BaY2NiO5 (100) surface (space group Immm), slab thickness = 7.5 Å by DFT-HSE06 (remark: not the ground state) => electron affinity 1.4 eV